{"formula": "MoOF(ads) → MoF(ads) + O(ads) on Mo(110) at an O precoverage of 6.2 nm⁻²", "case": "1.12 nm² cell", "xc": "optB88-vdW//rev-vdW-DF2", "remark": "the same calculation in rev-vdW-DF2 missed its lab check on clean surfaces' barriers; the layer rearranges into a higher form than its reference, and a lower one may exist", "activation barrier from the adsorbed reactant [eV]": 0.69, "energy of the transition state less that on the clean surface, both relative to the gas [eV]": 0.91}